Simulation summary

Calculations on FePd5 (space group P-62m) with N12 yield a density of states within about 0.2 eV of the Fermi level of 0.812 states/eV per atom, a spin polarisation near the Fermi level of -53.92 % and a largest spin moment on one atom of 3.141 μB.
Calculations on Mo2CuC (space group P63/mmc) with WC yield a density of states within about 0.2 eV of the Fermi level of 0.526 states/eV per atom.
Calculations on HfTiSn2 (space group P4/mmm) (on the lattice of HfTiAl2) with LDA yield a density of states within about 0.2 eV of the Fermi level of 0.503 states/eV per atom and a mean Fermi velocity of 5.364 10⁵ m/s.
With LDA, we obtain for Ta3Sb (space group Pm-3m) (remark: doubtful) a density of states within about 0.2 eV of the Fermi level of 0.313 states/eV per atom and a mean Fermi velocity of 3.951 10⁵ m/s.
With optB88-vdW, we obtain for GeHf2Te3 (space group P-3m1) a density of states within about 0.2 eV of the Fermi level of 0.691 states/eV per atom.
Calculations on InP (space group P-6m2) with LDA yield a density of states within about 0.2 eV of the Fermi level of 0.474 states/eV per atom, a mean Fermi velocity of 8.814 10⁵ m/s and an energy relative to the zinc blende structure of 348.2 meV/atom.
With WC, we obtain for Ga3AlP2Sb2 (space group P3m1) a density of states within about 0.2 eV of the Fermi level of 0.036 states/eV per atom.
With LDA, we obtain for LaCu2Zn2 (space group I4/mmm) (+3% biaxial strain in the (110) plane, other dimensions held) a density of states within about 0.2 eV of the Fermi level of 0.681 states/eV per atom.